First-principles data

Mo((CH3)3CN)2Cl2 adsorbed on Mo(110) precovered with 24.0 B per nm², 1.75 nm² cell; rev-vdW-DF2 (remark: an adsorbed state may be short-lived; the search may have missed a lower arrangement of the layer); shortest adsorbate-to-substrate Mo–B bond distance: 2.30 angstrom; shortest bond from adsorbate Mo to surface Mo: 2.54 angstrom; shortest adsorbate-to-substrate N–B bond distance: 1.46 angstrom; shortest adsorbate-to-substrate Cl–B bond distance: 1.88 angstrom; max. C-C bond length (adsorbate): 1.54 angstrom; longest Mo-N bond length in the adsorbate: 2.37 angstrom